Calculated properties

PBE0-D3(BJ)//ωB97X-D3(BJ) predicts that the gas-phase dissociative electron attachment e⁻ + HNsBu2 → CH3CH2CH(CH3)NH⁻ + CH3CHCH2CH3 (parent molecule: di-sec-butylamine) (remark: not checked against measurements) has a thermochemical onset at 0 K of 2.60 eV.
B2GP-PLYP-D3(BJ)//ωB97X-D3(BJ) predicts that dissociative electron attachment to gas-phase CH3CF=CH2 giving F⁻ + CH3CCH2 (parent molecule: 2-fluoropropene) (remark: not checked against measurements) has a thermochemical onset at 0 K of 1.91 eV.
PBE0-D3(BJ)//ωB97X-D3(BJ) gives dissociative electron attachment to gas-phase Al(GeH3)Cl2 yielding Cl⁻ and Al(GeH3)Cl (remark: not checked against measurements) a thermochemical onset at 0 K of 1.33 eV.
CCSD(T)//ωB97X-D3(BJ) gives the gas-phase dissociative electron attachment e⁻ + AlH2(iPr) → AlH2 + iPr⁻ (remark: not checked against measurements) a thermochemical onset at 0 K of 3.28 eV.
r²SCAN-D4//ωB97X-D3(BJ) gives the electron-induced gas-phase heterolysis of RuH2(PF3)4 to RuH2(PF3)3⁺ and PF3⁻ with rearrangement of the cation (remark: not checked against measurements) a thermochemical onset at 0 K of 10.27 eV.
r²SCAN-D4//ωB97X-D3(BJ) predicts that the gas-phase ion-pair formation e⁻ + ZnMe(OSiH3) → Zn(OSiH3)⁻ + CH3⁺ + e⁻ (remark: not checked against measurements) has a thermochemical onset at 0 K of 11.18 eV.
CCSD(T)//ωB97X-D3(BJ) gives the gas-phase ion-pair formation e⁻ + NtBu → (CH3)2CN⁺ (rearranged) + CH3⁻ + e⁻ (parent molecule: tert-butylnitrene) (remark: not checked against measurements) a thermochemical onset at 0 K of 6.95 eV.
ωB97M-V//ωB97X-D3(BJ) predicts that the gas-phase dissociative electron attachment e⁻ + PH2(OSiMe3) → PH(OSiMe3) + H⁻ (remark: not checked against measurements) has a thermochemical onset at 0 K of 2.49 eV.
CCSD(T)//ωB97X-D3(BJ) gives the formation of the SnH2I⁺/H⁻ ion pair in electron collisions with free SnH3I molecules (remark: not checked against measurements) a thermochemical onset at 0 K of 9.91 eV.
ωB97M-V//ωB97X-D3(BJ) predicts that the gas-phase dissociative electron attachment e⁻ + InMe(NH2)2 → InMe(NH2) + NH2⁻ (remark: not checked against measurements) has a thermochemical onset at 0 K of 2.51 eV.
B2GP-PLYP-D3(BJ)//ωB97X-D3(BJ) predicts that the gas-phase dissociative ionization e⁻ + Co(CO)(NO)(SMe2) → Co(CO)(SMe2) + NO⁺ + 2 e⁻ (remark: not checked against measurements; spin-contaminated; an electronic state is unsure) has a thermochemical onset at 0 K of 11.59 eV.
ωB97M-V//ωB97X-D3(BJ) gives the gas-phase reaction e + FeF2(CO) → CO⁺ + FeF2 + 2e (remark: not checked against measurements) a thermochemical onset at 0 K of 14.63 eV.
B2GP-PLYP-D3(BJ)//ωB97X-D3(BJ) predicts that the formation of the BI⁺/Br⁻ ion pair in electron collisions with free BBrI molecules (remark: not checked against measurements) has a thermochemical onset at 0 K of 8.83 eV.
r²SCAN-D4//ωB97X-D3(BJ) gives the gas-phase dissociative electron attachment e⁻ + PhCOOH → C7H5O2 (SMILES [O]C(=O)c1ccccc1) + H⁻ (parent molecule: benzoic acid) (remark: not checked against measurements) a thermochemical onset at 0 K of 3.57 eV.
CCSD(T)//ωB97X-D3(BJ) predicts that the gas-phase dissociative ionization e⁻ + RhF(OH) → Rh(OH)⁺ + F + 2 e⁻ (remark: not checked against measurements; a ground state's spin is unsure) has a thermochemical onset at 0 K of 12.80 eV.
ωB97M-V//ωB97X-D3(BJ) predicts that dissociative electron capture by gaseous CHF2O to give COF2⁻ and atomic hydrogen (parent molecule: difluoromethoxy radical) (remark: not checked against measurements) has a thermochemical onset at 0 K of 0.20 eV.